Simulation summary

We ran HSE06 on SbPTe₃ [#160] and found that its calculated band gap is 0.42 eV.

We ran phonons alone in r2SCAN, at 300 K on Li3CoNi3Al7 [R3m] and found that its mean free path of electrons at 300 K in r2SCAN is 15.1 nm.

We ran r²SCAN on silver aluminum selenide (AgAlSe₂) [#115] and found that its density is 4.94 g/cm³, its energy above competing phases is 37 meV/atom and its cohesive energy is 3.58 eV/atom. In the lab, AgAlSe2 (chalcopyrite, I-42d) shows a density of 5.07 g/cm³ (X-ray).

When LiNbO3-type SnMgO₃ is calculated with r²SCAN, the magnetic moment is 0.00 μB/atom.

We ran r2SCAN+rVV10 on NaBeAs2 [P4/nmm] and found that its width of the clear window above the lowest plasmon is 0.26 eV, its width of the hyperbolic range of photon energy is 1.55 eV, its chroma C* is 3, its lightness L* is 84, its redness a* is -2 and its yellowness b* is 3.

When MgLiSBr [#129] is calculated with time-dependent LDA, the main peak of electron energy loss by TDDFT is 17.2 eV.

When LaOS [#12] is calculated with r2SCAN with independent particles and G0W0's gap, the electronic permittivity by independent particles is 4.75.

When AlLuB₂O₆ [#15] (temperature: 300, grain: 20) is calculated with Boltzmann equation in r2SCAN, the mean lattice thermal conductivity at 300 K by the Boltzmann equation in r2SCAN is 11.20 W/(m K), the lattice thermal conductivity in its worst direction at 300 K by the Boltzmann equation in r2SCAN is 10.01 W/(m K), the ratio of the best direction's lattice thermal conductivity to the worst's at 300 K by the Boltzmann equation in r2SCAN is 1.21, the mean width of the phonons, as a share of their frequency, at 300 K by the Boltzmann equation in r2SCAN is 1.2 %, the share of the lattice thermal conductivity that is tunnelling between modes at 300 K by the Boltzmann equation in r2SCAN is 5 % and the lattice thermal conductivity in r2SCAN at 300 K in grains of 20 nm is 4.3 W/(m K).